| crystal | symmetry | functional | formation energy [eV/atom] |
|---|---|---|---|
| cubic PbHfO3 | Pm-3m | WC | -2.69 |